r²SCAN+rVV10 gives L10 NbIr (100)/tetragonal BiOF (001) (remark: this method failed a lab check: work of separation) a work of separation of 2.37 J/m².